First-principles data

DFT (PBEsol) predicts that ZnZrO3 (zinc zirconate) in Pnma, No. 62 has an E_f of -2.56 eV atom⁻¹.
DFT-LDA gives Ge4TeSSe6 in P3m1 an E_f of -0.14 eV atom⁻¹.
hybrid DFT (HSE06) predicts that 3R-molybdenum diselenide in R3m, No. 160 (remark: doubtful: it includes the strain energy of another functional's geometry) has an E_f of -0.75 eV atom⁻¹. Experiment gives MoSe2 (P63/mmc) a formation enthalpy of -234.4 kJ/mol (298 K, fluorine combustion calorimetry).
DFT-LDA gives Cd2ZnSe2Te in I-4m2, No. 119 an E_f of -0.49 eV atom⁻¹.
vdW-DF2 predicts that Ti3Rh3Ni2B in P-62m, No. 189 has an E_f of -0.63 eV atom⁻¹.
hybrid DFT (HSE06) predicts that Au2Ag3 in R-3m, No. 166 has an E_f of -0.03 eV atom⁻¹.
optB88-vdW predicts that Sr4GeTeI2 in P2/m, No. 10 has an E_f of -1.53 eV atom⁻¹.
hybrid DFT (HSE06) gives AuCoTe2 in P63/mmc, No. 194 an E_f of -0.15 eV atom⁻¹.
TPSS gives KInS2 in I-4m2, No. 119 an E_f of -0.93 eV atom⁻¹.
DFT (PBEsol) predicts that Pb4SSe3 in P4/mmm, No. 123 has an E_f of -0.54 eV atom⁻¹.
PET-MAD-S 1.6 (machine-learned potential) gives Th4N4I3Br in I4mm, No. 107 an E_f of -2.15 eV atom⁻¹.
hybrid DFT (HSE06) predicts that Sb3GaP4 in Pm, No. 6 (remark: doubtful: it includes the strain energy of another functional's geometry) has an E_f of 0.14 eV atom⁻¹.